Ca(OCN)2 in Immm was studied in rev-vdW-DF2, where its formation energy equals -1.2 eV/atom.
KHg2 in Imma was studied in DFT (r2SCAN), where its formation energy equals -0.3 eV/atom. Experimentally, KHg2 (Imma) has a formation enthalpy of -20 kcal/mol, or -0.289 eV/atom (298 K).
Within DFT (r2SCAN), Li2AgCd in Fm-3m is found to have a formation energy of -0.2 eV/atom.
Within DFT (r2SCAN), Ac2Pd5Ag in I4/mmm is found to have a formation energy of -0.7 eV/atom.
Within DFT (r2SCAN), TiOBr2 in Imm2 is found to have a formation energy of -2.0 eV/atom.
Within DFT (PBEsol), ErSc3O6 in Pcca is found to have a formation energy of -3.6 eV/atom.
BaH2 in P63/mmc was studied in r2SCAN+rVV10, where its formation energy equals -0.6 eV/atom. In the lab, BaH2 (Pnma) shows a formation enthalpy of -40.8 kcal/mol, or -0.59 eV/atom (298 K).
Within r2SCAN+rVV10, Cs2K2ZnSb2 in R-3m is found to have a formation energy of -0.6 eV/atom.
Within DFT (r2SCAN), Li2SiB2O6 in Fdd2 is found to have a formation energy of -2.7 eV/atom.
Within r2SCAN+rVV10, PaON in P4/nmm is found to have a formation energy of -3.1 eV/atom.
CsLuO2 in P63mc was studied in DFT (r2SCAN), where its formation energy equals -2.8 eV/atom.
Within DFT (r2SCAN), LuZnGe in P63/mmc is found to have a formation energy of -0.7 eV/atom.
Within DFT (r2SCAN), HgGa2Te4 in Pc is found to have a formation energy of -0.4 eV/atom.
KAsP2S6 in P21 was studied in r2SCAN+rVV10, where its formation energy equals -0.5 eV/atom.
CsRbAuF in Cmcm was studied in r2SCAN+rVV10, where its formation energy equals -1.6 eV/atom.
Within DFT (r2SCAN), LaPd3Si2 in P6/mmm is found to have a formation energy of -0.8 eV/atom.
KCd2As2 in I4/mmm was studied in DFT (PBEsol), where its formation energy equals -0.2 eV/atom.
Within r2SCAN+rVV10, Nb2Se3Cl4 in P1 is found to have a formation energy of -1.2 eV/atom.
Within DFT (r2SCAN), LuZn12 in I4/mmm is found to have a formation energy of -0.2 eV/atom.
Within r2SCAN+rVV10, NiBi2 in Fm-3m is found to have a formation energy of 0.1 eV/atom.
Ra2Pd in Pa-3 was studied in DFT (r2SCAN), where its formation energy equals -0.3 eV/atom.
Cs2Pb2Si4O11 in P-1 was studied in DFT (r2SCAN), where its formation energy equals -2.5 eV/atom.
Hf3W2NiSi3 in Amm2 was studied in DFT (r2SCAN), where its formation energy equals -0.7 eV/atom.
Within r2SCAN+rVV10, Li2PtN2 in P-3m1 is found to have a formation energy of -0.2 eV/atom.